transition-state theory on r2SCAN+rVV10 gives a single Ge adatom on Os(0001) (remark: this method missed its lab check on barriers) a rate per path of hopping in the easiest direction (25 °C) of 3.8e+07 s⁻¹, a rate per path of hopping in the easiest direction (100 °C) of 3.7e+08 s⁻¹, a rate per path of hopping in the easiest direction (250 °C) of 4.9e+09 s⁻¹ and a rate per path of hopping in the easiest direction (400 °C) of 2.1e+10 s⁻¹. BEEF-vdW on rev-vdW-DF2 geometries gives an ordered monolayer of the sulfonic acid C6H6O3S (R-SO3H → RSO3* + ½ H2, R = phenyl) on pristine Co(0001) (4.76 molecules per nm², 2 per cell) (remark: not checked against measurements) a reaction energy per molecule (from the uncoated surface and the gas, negative if favourable) of -1.06 eV and a work function of the uncoated surface of 5.14 eV. HSE06 gives a chlorine dopant on an oxygen site neighboring a lanthanum dopant on a zirconium site (Cl_O–La_Zr) in monoclinic zirconium dioxide in P2_1/c, #14 (charge +1, spin 1/2, on the O site with 3 Zr at a mean 2.09 Å, about C1 symmetry, nucleus: O with 4 Zr at 2.17 to 2.28 Å, 2.8 Å from the atom with the most spin) (remark: this charge is never the stable one) a net p spin on the atom (in its PAW sphere) of 0.020 electrons. PBEsol on HSE06 geometries gives N on O's site next to a vacancy of Mg in MgO in Fm-3m (charge 0, spin 1/2, about Cs symmetry, nucleus: Mg with 5 O at 1.96 to 2.14 Å and 1 N at 2.10 Å, 2.1 Å from the atom with the most spin) (remark: this charge is never the stable one) a quadrupole coupling eQVzz/h of ²⁵Mg of -4.81 MHz and a net spin on the atom (in its Voronoi cell) of 0.035 electrons. HSE06 at r2SCAN's lattice predicts that N on P's site next to interstitial H in zinc-blende InP in F-43m (charge 0, C3v symmetry, local vibrational mode: the 2nd highest of 4, a bend or wag of H across its bond to N, 2-fold degenerate) has a harmonic wavenumber (64-site cell, one k-point) of 892 cm-1. r²SCAN predicts that F impurity at the Sigma 11 (113) symmetric tilt boundary about [1-10] in fcc Al (substituting on the most open Al site, one solute atom per 0.93 nm²) (remark: this method missed its lab check; the solute relaxes over 1 Å off that site) has a segregation energy from its most stable form, off the lattice sites beside an empty Al site, in bulk Al (negative if bound) of -0.28 eV. r2SCAN ΔSCF on r2SCAN+rVV10 geometries predicts that a surface Hf atom (bonded to 4 O and 2 F, and to O of the adsorbate; 1.0 Å below the adsorbate-free surface's top heavy atom) beside intact adsorbed HCOOH on fluorinated monoclinic HfO2(001), with 7.6 bridging F per nm² (coverage 0.95 per nm²) (remark: its lab check passed, but had no case like this; one of several forms of this termination; the surface is metastable, as it has a lower form; its calibration, in a metal, may not carry over; less sure for a transition metal in a compound) has a core-level Hf 4f7/2 binding energy (from the vacuum level of the adsorbate-free surface, calibrated to one measured line) of 22.90 eV. r²SCAN predicts that an ordered alloy with Ni on 1 of 16 W sites in W in Im-3m (neutral W15Ni cell of symmetry Pm-3m, in tension along [100], other stresses relaxed) has a volume change (at 1% tensile strain) of 0.4 %, a volume change (at 2.5% tensile strain) of 1.0 %, a volume change (at 5% tensile strain) of 2.0 %, a volume change (at 7.5% tensile strain) of 2.8 %, a volume change (at 10% tensile strain) of 3.5 % and a volume change (at 12.5% tensile strain) of 3.9 %. r2SCAN+rVV10 gives a free-standing (101) film of 8 cation layers cut from polar orthorhombic (Pca21) Hf0.5Zr0.5O2 (polar axis c, Hf and Zr in alternate planes, with 1 HCl taken up on each face per 37 Å² cell) (remark: the same calculation in HSE06 missed its lab check; it may have no barrier to the lower form; sensitive to the arrangement of H; only metastable; the k-mesh can miss a band edge) an ionisation energy (from the bulk band edge, polarization's positive face) of 7.13 eV and an ionisation energy (from the bulk band edge, polarization's negative face) of 9.06 eV. HSE06 ΔSCF on r2SCAN+rVV10 geometries predicts that a surface Si atom (bonded to H and 3 N; 0.2 Å below the adsorbate-free surface's top heavy atom; Si-N 1.74 to 1.77 Å; one of 2 alike) beside reacted trisilylamine (split into H6NSi3 (on N and Si) and 3 × H (on Si)) on clean β-Si3N4(0001) surface (coverage 0.67 per nm²) (remark: its lab check passed, but had no case like this; the surface is metastable, as it has a lower form; other products may be lower) has a core-level Si 2p3/2 binding energy (from the vacuum level of the adsorbate-free surface, calibrated to one measured line) of 106.97 eV and a core-level Si 2p3/2 binding-energy shift (relative to the substrate's own line) of 0.16 eV. HISS predicts that C-on-O substitutional defect near the amorphous SiO2/amorphous InGaZnO4 heterointerface (1.7 Å into the amorphous InGaZnO4 from interface 1) (remark: one site in one model; the glass itself may hold the carrier; includes a wider rearrangement of the stack; the same calculation in HSE06 missed its lab check) has a transition level above valence band of amorphous InGaZnO4 (+2/-1) of 3.48 eV. G0W0@ωB97X-D3(BJ)//ωB97X-D3(BJ) predicts that gaseous GaMe(CF3) (name: methyl(trifluoromethyl)gallium) (remark: not checked against measurements) has a binding energy of occupied level 1 (counted from the highest, with levels of like energy grouped) of 8.3 eV, a binding energy of occupied level 2 (counted from the highest, with levels of like energy grouped) of 10.5 eV, a binding energy of occupied level 3 (counted from the highest, with levels of like energy grouped) of 11.0 eV, a binding energy of occupied level 4 (counted from the highest, with levels of like energy grouped) of 13.5 eV, a binding energy of occupied level 5 (counted from the highest, with levels of like energy grouped) of 14.2 eV and a binding energy of occupied level 6 (counted from the highest, with levels of like energy grouped) of 14.6 eV. r²SCAN predicts that a platinum dopant on a zinc site (Pt_Zn) in B4 zinc(II) oxide (in its lowest form at each charge) (remark: the spin is unsure; one charge would lose its carrier to a band; not checked against measurements) has a transition level above valence band (+2/+1) of -0.02 eV, a pressure coefficient of the transition level's height above the valence band (+2/+1) of -27 meV/GPa and a pressure coefficient of the transition level's depth below the conduction band (+2/+1) of 38 meV/GPa. optB88-vdW//rev-vdW-DF2 predicts that the reaction Sc(MeCp)3* → Sc(MeCp)2* + (MeCp)* on Al/Sc-terminated Al3Sc(111) precovered with 3.4 C2H5 per nm² (2.03 nm² cell) (remark: the same calculation in rev-vdW-DF2 missed its lab check on clean surfaces' barriers; the surface itself rearranges; the layer rearranges into a higher form than its reference, and a lower one may exist; the barrier may be too high, as the path starts above the reactants' lowest state; only an estimate, as no saddle converged) has an activation barrier from the adsorbed reactant of 1.39 eV. PBEsol predicts that the solute Sn on the (111) surface of Rh in Fm-3m (unreconstructed, with the B step (close-packed, with a triangular microfacet), on the vicinal (332) surface with terraces 12.3 Å wide, one Sn per 8.0 Å of step, with Sn as an adatom on the terrace, in an fcc hollow) (remark: not checked against measurements; on a coarse k-mesh) has an energy above its best site as an adatom on the terrace of 0.03 eV. DD-r2SCAN gives a calcium dopant on a gallium site neighboring a phosphorus dopant on a nitrogen site (Ca_Ga–P_N) in wurtzite gallium(III) nitride (net spin 0 μB at charge +1 and 1 μB at charge 0, in a metastable form at charge +1) (remark: it has rearranged away from the named sites) a transition level above valence band (+1/0) of 0.80 eV and a transition level below conduction band (+1/0) of 2.89 eV. HSE06 gives Be on C's site next to a vacancy of C in C in Fd-3m (net spin 2 μB at charge -2 and 1 μB at charge -3) (remark: an unsure charge correction) a transition level above valence band (-2/-3) of 4.91 eV and a transition level below conduction band (-2/-3) of 0.38 eV. LAK on r2SCAN geometries gives an O atom (bonded to 1 In and 3 Zn; 2.70 Å from the defect) at an O vacancy (charge 0; the missing O was bonded to 1 In and 3 Zn; nearest metals In at 2.1 Å, Zn at 2.2 Å, Zn at 2.5 Å, Zn at 2.7 Å and Zn at 3.1 Å) in amorphous In-Zn-O with In:Zn = 1:5 (remark: such values missed their lab check; a learned potential made the glass; it may ionize in a larger cell) a quadrupole coupling C_Q of ¹⁷O of -1.77 MHz. LAK on r2SCAN geometries gives an O atom (bonded to 3 In and 1 Ga; 2.55 Å from the defect) at interstitial H (charge -1; as H on metal; nearest metals Ga at 1.6 Å, Ga at 2.9 Å, In at 2.9 Å, In at 3.0 Å and Ga at 3.2 Å) in amorphous In-Ga-O with In:Ga = 3:1 (remark: such values missed their lab check; a learned potential made the glass; usually not the lowest form at this charge) a quadrupole coupling C_Q of ¹⁷O of 1.46 MHz. harmonic transition-state theory on rev-vdW-DF2 gives AlCl3I* → AlCl2I* + Cl*, Al/Cu-terminated η2-CuAl(001), axes b < c < a (remark: this method missed its lab check on barriers) a log10 of the forward rate constant in s⁻¹ (200 °C) of 12.4, a log10 of the forward rate constant in s⁻¹ (300 °C) of 12.4, a log10 of the forward rate constant in s⁻¹ (400 °C) of 12.4 and a log10 of the backward rate constant in s⁻¹ (300 °C, per site at unit coverages) of 10.4. BEEF-vdW on rev-vdW-DF2 geometries gives an ordered monolayer of the amine C10H6F17N (R-NH2 → RNH2*, R = 1H,1H,2H,2H-perfluorodecyl) on pristine NiAl(110) (remark: this kind of calculation missed its lab check) a packing density with the lowest energy per molecule (out of 2.47, 2.89 and 3.46) of 2.47 molecules/nm². harmonic transition-state theory on optB88-vdW//rev-vdW-DF2 gives SiH3Cl(ads) → SiH2Cl(ads) + H(ads) on MoSi2(112) (tetragonal, Si termination, Mo precoverage 19.4 nm⁻²) (1.24 nm² cell) (remark: the same calculation in rev-vdW-DF2 missed its lab check on clean surfaces' barriers; the path may rise further; only an estimate, as no saddle converged) a log10 of the reaction probability per collision from the gas (300 °C) of 0.0. r2SCAN+rVV10 predicts that tetragonal (P42/nmc) HfO2 with Eu on 18.8% of the cation sites and compensating vacancies on 4.69% of the O sites (stress-free, one quasi-random Hf26Eu6O61 cell) (remark: not checked against measurements; the tetragonal cell is distorted, and is tetragonal only on average; the atoms moved further after the cell was relaxed, which leaves some stress; nearer to cubic than to tetragonal) has a Hill bulk modulus of 209 GPa and a Hill shear modulus of 88 GPa. HSE06 predicts that an aluminum dopant on an yttrium site neighboring an oxygen vacancy (Al_Y–V_O) in cubic yttria (in its lowest form at each charge) (remark: the supercell may bias an open shell's anisotropy; not checked against measurements) has a lowest principal value of the elastic dipole (positive if it expands the crystal) (charge +1, Fermi level at the valence band top) of -15.3 eV, a middle principal value of the elastic dipole (positive if it expands the crystal) (charge +1, Fermi level at the valence band top) of -13.7 eV and a highest principal value of the elastic dipole (positive if it expands the crystal) (charge +1, Fermi level at the valence band top) of -10.1 eV.